Simulation summary

| compound | space group | system | method | remark | result | experiment |
|---|---|---|---|---|---|---|
| CuGaTeS | Cc | - | DFT-HSE06 | - | theoretical least direct gap 1.63 eV; theoretical band gap with spin-orbit coupling 1.55 eV | - |
| Ti$_{6}$C$_{5}$ | C2/m | - | DFT-r2SCAN | - | shear modulus 173 GPa; Young's modulus 408 GPa | - |
| In$_{16}$Te$_{8}$Se$_{15}$S | Cm | - | HSEsol | - | theoretical band gap with spin-orbit coupling 2.02 eV; density 4.98 g/cm³; energy above competing phases 2 meV/atom | - |
| Pt$_{2}$Ga$_{2}$Al | P$\bar{3}$m1 | pair: Al Ga | a learned potential | - | cost of the cheapest exchange of two atoms by a learned potential, in cells that it relaxed and DFT didn't 0.02 eV; height of the lowest other order in the smallest cells, or in any if it lies clearly below the crystal, by a learned potential, in cells that it relaxed and DFT didn't 8 meV per atom | - |
| BaZn2O3 | Cmc21 | - | HISS | - | theoretical band gap by HISS 4.38 eV; theoretical excess of the least direct gap over the band gap by HISS 0.00 eV | - |
| Ta$_{2}$O$_{5}$ | Pmmn | - | DFT-r2SCAN | - | shear modulus 62 GPa; Young's modulus 168 GPa | Ta2O5 (phase not stated): shear modulus = 58 GPa (effective C44 of textured sputtered film, surface acoustic waves), Young's modulus = 144 GPa (film, dual ion beam sputtered, after annealing) |
| MgPt3 | Pm-3m | (110) surface | DFT-PBEsol | - | surface energy 1.98 J/m2 | - |
| ThNi$_{5}$ | P6/mmm | - | DFT-r2SCAN | - | shear modulus 71 GPa; Young's modulus 187 GPa | - |
| Mg2Ni3Si | R-3m | - | r²SCAN+rVV10 | - | bulk modulus 143 GPa | - |
| LaRhH | Cmcm | - | DFT-r2SCAN | - | formation energy -0.71 eV/atom | - |
| (001)-oriented Sc$_{5}$Ga$_{2}$Sb surface | I4/mcm | - | r²SCAN+rVV10 | - | work function 3.91 eV | - |
| BaCu3Sn4O12 | Im-3 | - | r²SCAN+U | - | bulk modulus 194 GPa | - |
| MgV$_{2}$O$_{5}$ | Cmcm | - | DFT-HSE06 | - | theoretical least direct gap 3.85 eV | - |
| Hf$_{11}$N$_{12}$ | P$\bar{1}$ | Be interstitial (Be$_\text{i}$) | DFT-r2SCAN | - | binding energy of one added Be atom -1.14 eV; volume that one added Be atom takes up -0.1 Å³; change of the cell's net moment with one Be atom added 0.00 μB | - |
| fluorite-type PtGa$_{2}$ | Fm$\bar{3}$m | - | r²SCAN+rVV10 | - | shear modulus 24 GPa; Young's modulus 68 GPa | - |
| CaTeO$_{4}$ | Pbcn | - | r²SCAN+U, scaled to measurement | - | energy of Mn²⁺'s emission from r2SCAN+U 2.14 eV | - |
| Pd$_{2}$Sb$_{3}$Se | P$\bar{3}$m1 | - | r²SCAN+rVV10 | - | formation energy -0.27 eV/atom | - |
| (010)-oriented HfZrIr surface | Pnma | - | DFT-r2SCAN | - | surface energy 1.98 J/m2 | - |
| Sc$_{7}$W$_{12}$ReO$_{48}$ | P1 | - | DFT-HSE06 | - | theoretical least direct gap 1.11 eV | - |
| Ag$_{2}$WSe$_{4}$ | I$\bar{4}$2m | neutral vacancy on the W sublattice (VW), W-rich conditions | r²SCAN+rVV10 | - | formation energy 2.80 eV | - |
| HfZrW$_{4}$ | F$\bar{4}$3m | - | RPBE | +2.67 eV on another face | adsorption energy of C less that of O by RPBE 3.25 eV | - |
| (01$\bar{1}$2)-oriented LaB$_{2}$C surface | R$\bar{3}$m | - | DFT-r2SCAN | - | surface energy 1.19 J/m2 | - |
| scheelite-type LaAsO$_{4}$ | - | vacancy on the O sublattice (VO) | the study of a defect (r²SCAN, against HSE06's band edges) | - | mid-gap formation energy of an O vacancy at the oxygen-poor limit 0.69 eV | - |
| Ca4Ni2CuC5 | C2/m | - | DFT-r2SCAN | - | shear modulus 34 GPa; Young's modulus 90 GPa | - |